Computed values

Q: What does transition-state theory on rev-vdW-DF2//r2SCAN+rVV10 give for the etch step (*O)2Si(OH)2 + H2O(g) → (*O)Si(OH)3 + *OH (H2O breaking the Si-O back bond) on amorphous SiO2 with 4.1 OH per nm² (at a site where one Si atom starts bonded to O at 1.60, O at 1.63, O at 1.64, O at 1.64 Å, 1.45 nm² cell) (remark: r2SCAN+rVV10 missed its lab check on barriers; a higher saddle may lie on the way; one patch of a glass that a learned potential made; one site of one small amorphous model; the surface is metastable, as it has a lower form)?
A: The log10(rate/s⁻¹) per free site, from the gas at 1 Torr and 25 °C is -9.4, the log10(rate/s⁻¹) per free site, from the gas at 1 Torr and 250 °C is -4.6, the log10(rate/s⁻¹) per free site, from the gas at 1 Torr and 600 °C is -1.9, the log10(k/s⁻¹) from the adsorbed state at 25 °C is -7.2, the log10(k/s⁻¹) from the adsorbed state at 250 °C is 1.0 and the log10(k/s⁻¹) from the adsorbed state at 600 °C is 5.3.

Task: estimate the transition-state theory on HSE06-D3(BJ)//r2SCAN+rVV10 with a CCSD(T) cluster correction result for the reaction SiH2Cl2(g) → SiH2Cl* + Cl* (dissociative adsorption) at two bonded surface atoms (bare Ge and bare Ge) on otherwise H-covered Si(110) (1.25 nm² cell) (remark: r2SCAN+rVV10 missed its lab check on barriers).
Answer: log10(rate/s⁻¹) per free site from the gas at 1 Torr, 400 °C 0.1, log10(rate/s⁻¹) per free site from the gas at 1 Torr, 600 °C 0.4, log10(rate/s⁻¹) per free site from the gas at 1 Torr, 800 °C 0.6, log10(rate/s⁻¹) per free site from the gas at 1 Torr, 1000 °C 0.8, log10(k/s⁻¹) from the adsorbed state at 400 °C 8.2 and log10(k/s⁻¹) from the adsorbed state at 600 °C 9.0

Q: What does transition-state theory on r2SCAN+rVV10 give for the reaction SiH2Br2(g) → SiH2Br* + Br* (dissociative adsorption) at the two atoms of one dimer (bare Si and bare Si) on otherwise hydrogen-covered, 2×1-reconstructed (001) surface of silicon (cell area 2.36 nm²) (remark: this method missed its lab check on barriers)?
A: The log10(r/s⁻¹) per free site from the gas at 1 Torr and 400 °C is 3.7, the log10(r/s⁻¹) per free site from the gas at 1 Torr and 600 °C is 3.1, the log10(r/s⁻¹) per free site from the gas at 1 Torr and 800 °C is 2.8 and the log10(r/s⁻¹) per free site from the gas at 1 Torr and 1000 °C is 2.6.

Q: What does transition-state theory on HSE06-D3(BJ)//r2SCAN+rVV10 give for the etch step (*N)2(*NH)Si(NH2) + HF(g) → (*N)2(*NH)SiF + NH3(g) (HF replacing NH2) on non-crystalline Si3N4 with surface concentrations [NH2] = 4.3 nm⁻² and [NH] = 4.3 nm⁻² (reaction site: Si, initial bonds to N: 1.71, 1.71, 1.81 and 1.85 Å, bond broken: 1.71 Å, cell area: 1.16 nm²) (remark: r2SCAN+rVV10 missed its lab check on barriers; its edge-sharing tetrahedra may be unusually reactive; one patch of a glass that a learned potential made; one site of one small amorphous model; other bonds change too; the surface is metastable, as it has a lower form)?
A: The log10(r/s⁻¹) for barrier crossing per vacant site from the gas at 1 Torr and 25 °C is -3.1, the log10(r/s⁻¹) for barrier crossing per vacant site from the gas at 1 Torr and 250 °C is -0.9 and the log10(r/s⁻¹) for barrier crossing per vacant site from the gas at 1 Torr and 600 °C is 0.2.

Task: estimate the transition-state theory on RPBE//r2SCAN+rVV10 result for the reaction Ge2H6(g) → Ge2H5* + H* (dissociative adsorption) at neighbouring atoms of two dimers in one row (bare Ge and bare Ge) on clean Ge(001)-2×1 (2.56 nm² cell) (remark: r2SCAN+rVV10 missed its lab check on barriers).
Answer: log10(rate/s⁻¹) per free site from the gas at 1 Torr, 300 °C -5.1, log10(rate/s⁻¹) per free site from the gas at 1 Torr, 400 °C -4.2 and log10(rate/s⁻¹) per free site from the gas at 1 Torr, 500 °C -3.5